Calculated properties

Within rev-vdW-DF2, the elementary step SiHCl3* → SiCl3* + H* on the Si termination of tetragonal MoSi2(112) at 16.9 nm⁻² F precoverage (in-plane cell area 1.24 nm²) (remark: this method missed its lab check on clean surfaces' barriers; the surface itself rearranges; the layer rearranges into a higher form than its reference, and a lower one may exist; the layer has a lower arrangement that the search missed; may include a further rebuilding of the surface; further bonds break past the saddle) is found to have a reverse activation barrier from the separately adsorbed products of 2.26 eV. Within r2SCAN+rVV10//rev-vdW-DF2, the reaction Si3H8* → SiH3SiHSiH3* + H* on Si-terminated IrSi(011) (axes b < a < c) precovered with 4.4 PF3 per nm² (in-plane cell area 1.57 nm²) (remark: the same calculation in rev-vdW-DF2 missed its lab check on clean surfaces' barriers; an adsorbate has partly split) is found to have a reverse activation barrier from the separately adsorbed products of 2.23 eV. Within rev-vdW-DF2, Si3H8* dissociating to SiH3SiHSiH3* + H* on Co/Si-terminated CoSi(100) at 0.6 iPr-dad/nm² (1.56 nm² cell, iPr-dad: 1,4-diisopropyl-1,4-diazabutadiene) (remark: this method missed its lab check on clean surfaces' barriers) is found to have a reverse activation barrier from the separately adsorbed products of 0.94 eV and an energy of the transition state relative to the gas-phase reactant of -3.22 eV. Within RPBE//rev-vdW-DF2, the reaction CC(O)O* → CO2* + C* on Ru(10-15) precovered with 14.8 O per nm² (1.35 nm² cell) (remark: the surface itself rearranges; the layer rearranges into a higher form than its reference, and a lower one may exist; the search may have missed a lower arrangement of the layer) is found to have a reverse activation barrier from the separately adsorbed products of 2.15 eV. the dissociation of adsorbed AlH(CH3)2 into adsorbed AlH(CH3) and CH3 on Al-terminated Al3Ta(110) with 17.9 preadsorbed Ta atoms per nm² (in-plane cell area 1.4 nm²) was studied in optB88-vdW//rev-vdW-DF2 (remark: the same calculation in rev-vdW-DF2 missed its lab check on clean surfaces' barriers; an adsorbed state may be short-lived; the barrier may be too high, as the path starts above the reactants' lowest state; further bonds break past the saddle), where its reverse activation barrier from the separately adsorbed products equals 0.89 eV. SiH2Cl2* → SiHCl2* + H* on F-precovered, Si-terminated Mo3Si(110) (14.8 F/nm²) (in-plane cell area 1.35 nm²) was studied in optB88-vdW//rev-vdW-DF2 (remark: the same calculation in rev-vdW-DF2 missed its lab check on clean surfaces' barriers; the surface itself rearranges; the layer rearranges into a higher form than its reference, and a lower one may exist; the layer rearranges into a lower form than its reference; the layer has a lower arrangement that the search missed; counts from the reactant's rearranged layer; may include a further rebuilding of the surface), where its reverse activation barrier from the separately adsorbed products equals 1.64 eV. the dissociation of adsorbed SiH2Cl2 into adsorbed SiH2Cl and adsorbed Cl on the Si-terminated (111) surface of CoSi2 precovered with 3.4 ethylcyclopentadienyl (EtCp) per nm² (in-plane cell area 1.49 nm²) was studied in RPBE//rev-vdW-DF2 (remark: the layer rearranges into a lower form than its reference; the layer has a lower arrangement that the search missed; only an estimate, as no saddle converged), where its reverse activation barrier from the separately adsorbed products equals 1.43 eV. the surface reaction HCHO_ads → HCO_ads + H_ads on Ir(111) with 7.8 × 10¹⁴ cm⁻² of preadsorbed Cl (in-plane cell area 1.03 nm²) was studied in optB88-vdW//rev-vdW-DF2 (remark: the same calculation in rev-vdW-DF2 missed its lab check on clean surfaces' barriers; the layer rearranges into a higher form than its reference, and a lower one may exist; the search may have missed a lower arrangement of the layer), where its reverse activation barrier from the separately adsorbed products equals 0.68 eV. Si2H6* → SiH3SiH2* + H* on Ni-precovered, Si-terminated NiSi2(111) (15.6 Ni/nm²) (in-plane cell area 1.15 nm²) was studied in rev-vdW-DF2 (remark: this method missed its lab check on clean surfaces' barriers; the surface itself rearranges), where its reverse activation barrier from the separately adsorbed products equals 0.33 eV and its energy of the transition state relative to the gas-phase reactant equals -2.15 eV.